Computed values

Nb₂CSb (R3̄m, no. 166) / HSE (remark: doubtful: it includes the strain energy of another functional's geometry) / ΔHf: -0.50 eV/atom
Fe₂BiSbO₈ (Immm, no. 71) / HSE (remark: not the ground state) / ΔHf: -1.32 eV/atom
Na₂TlPO₄ (I4̄2m, no. 121) / RPA@r2SCAN / ΔHf: -2.13 eV/atom
VRuIrPt (Pmmm) / RPA@PBEsol (remark: doubtful: it includes the strain energy of another functional's geometry) / ΔHf: -0.43 eV/atom
ZrPtCuAl (F4̄3m, no. 216) / GGA-PBEsol / ΔHf: -0.75 eV/atom
Tl₃SO₄F (P4̄3m, no. 215) / GGA-PBEsol / ΔHf: -1.38 eV/atom
LuCuGa (P6₃/mmc, no. 194) / GGA-PBEsol / ΔHf: -0.51 eV/atom
TiIrRhIn (I4̄m2, no. 119) / HSE / ΔHf: -0.85 eV/atom
GeSiO₄ (Cmmm, no. 65) / r²SCAN / ΔHf: -2.37 eV/atom
YTi2Al4 (I4/mmm) / r²SCAN / ΔHf: -0.48 eV/atom
Cs₂SrMgBr₆ (Fm3̄m, no. 225) / r²SCAN / ΔHf: -2.19 eV/atom
In₅P₂As₃ (I4̄m2, no. 119) / LDA / ΔHf: -0.20 eV/atom
Y₆InSnC₂ (Fm3̄m, no. 225) / WC / ΔHf: -0.70 eV/atom
PtCdAgZn (P4mm, no. 99) / GGA-PBEsol / ΔHf: -0.15 eV/atom
BaCaZn (P4/nmm) / HSE / ΔHf: -0.10 eV/atom
Ga₂AlB₂Sb₅ (R3m, no. 160) / vdW-DF-cx / ΔHf: 0.22 eV/atom
TaW₃N₄ (Cmm2, no. 35) / optPBE-vdW (remark: doubtful: it includes the strain energy of another functional's geometry) / ΔHf: -0.45 eV/atom
SrSn₂Br₅Cl (Cm, no. 8) / AM05 (remark: doubtful: it includes the strain energy of another functional's geometry) / ΔHf: -1.28 eV/atom
Na₂LaBiTe₄ (P2/m, no. 10) / GGA-PBEsol / ΔHf: -0.93 eV/atom
ScRh₃C (Pm3̄m, no. 221) / GGA-PBEsol / ΔHf: -0.54 eV/atom
Cd₅S₂Se₃ (R3m, no. 160) / LDA / ΔHf: -0.58 eV/atom
YAlN₂ (C2/m, no. 12) / r²SCAN / ΔHf: -1.59 eV/atom
Cs₂HfBr₂I₄ (C2/m, no. 12) / LAK (remark: doubtful: it includes the strain energy of another functional's geometry) / ΔHf: -1.77 eV/atom
IrZnIn₂ (P6₃/mmc, no. 194) / GGA-PBEsol / ΔHf: -0.15 eV/atom